{"formula": "BiSbS2", "sg": "P3m1, No. 156", "xc": "PET-OMat-S+D3(BJ) (machine-learned potential)", "remark": "without LO-TO splitting", "highest Γ-point phonon frequency [cm-1]": 263}
{"formula": "B20 RhSi", "sg": "P213", "xc": "LDA", "remark": "without LO-TO splitting", "highest Γ-point phonon frequency [cm-1]": 374}